* the asymmetric 43.2° grain boundary (5 -8 4)/(-10 -2 1) (Σ35) in fcc Cu: RPBE (remark: not checked against measurements) E_GB 0.84 J/m^2
* Σ21 (4-21)[11-2] symmetric tilt grain boundary in rock-salt TiN: GGA-PBEsol (remark: not checked against measurements) E_GB 2.569 J/m^2
* fcc Rh Σ29(423)/[11-2] symmetric tilt boundary: RPBE (remark: the same calculation in r2SCAN missed its lab check) E_GB 1.224 J/m^2
* Σ53 (950)[001] symmetric tilt grain boundary in bcc Ta: GGA-PBEsol (remark: the same calculation in r2SCAN missed its lab check; may depend on the cell's size) E_GB 1.545 J/m^2
* Σ9 (221)[1-10] symmetric tilt grain boundary in diamond-cubic C: GGA-PBEsol (remark: not checked against measurements) E_GB 1.235 J/m^2
* Σ15 (5-12)[11-2] symmetric tilt grain boundary in CsCl-type NiAl: r²SCAN (remark: not checked against measurements) E_GB 1.268 J/m^2, excess volume normalized by grain boundary area 0.32 Å
* Σ3 (33-1)/(1 1 13)[1-10] asymmetric tilt grain boundary in fcc Ir: GGA-PBEsol (remark: the same calculation in r2SCAN missed its lab check) E_GB 1.416 J/m^2
* the Σ3 (33-1)/(1 1 13)[1-10] asymmetric tilt grain boundary in fcc Al: r²SCAN (remark: this method missed its lab check; a lower structure may exist) E_GB 0.44 J/m^2, area-normalised excess volume 0.27 Å
* Σ13 (320)[001] symmetric tilt grain boundary in diamond-cubic Ge: GGA-PBEsol (remark: not checked against measurements) E_GB 0.460 J/m^2
* (0001) twin boundary in WC-type TaN: RPBE (remark: not checked against measurements) E_GB 0.312 J/m^2
* asymmetric 21.8° grain boundary (1 -5 3)/(1 -17 5) (Σ21) in CsCl-type RhAl: GGA-PBEsol (remark: not checked against measurements) E_GB 1.7 J/m^2
* the Σ49 (853)[-111] symmetric tilt grain boundary in bcc W: r²SCAN (remark: this method missed its lab check) E_GB 2.480 J/m^2, excess volume normalized by grain boundary area 0.26 Å